Computed values

We ran transition-state theory on optB88-vdW//r²SCAN+rVV10 on the reaction O-H* + GeCl4 → O-GeCl3* + HCl on a-HfO2 (6.7 OH/nm²) (A = 1.19 nm², P = 10 Pa) (remark: r2SCAN+rVV10 missed its lab check on sticking probabilities; a higher saddle may lie on the way; one patch of a glass that a learned potential made; the saddle may be that of another motion) and found that its Arrhenius activation energy at 250 °C, relative to the adsorbed state is 0.45 eV, its log10 of the rate constant from the adsorbed state in s⁻¹ at 250 °C is 10.3 and its base-10 logarithm of the reactive sticking coefficient, 250 °C is 0.0.